First-principles data

| Formula | Case | Functional | Average Bader charge of 2 O atoms 3.7 Å from the defect center [e] | Bader charge on a single O atom at 3.8 Å from the defect centre [e] | Bader charge on a single O atom at 4.6 Å from the defect centre [e] | Bader charge on a single O atom at 4.8 Å from the defect centre [e] | Bader charge on a single O atom at 5.3 Å from the defect centre [e] |
|---|---|---|---|---|---|---|---|
| monoclinic hafnium(IV) oxide | F$_\text{O}$-La$_\text{Hf}$ pair, net charge 0, at the O lattice position having 3 Hf atoms 2.04 to 2.14 Å away | DFT-r2SCAN | -1.33 | -1.35 | -1.34 | -1.34 | -1.29 |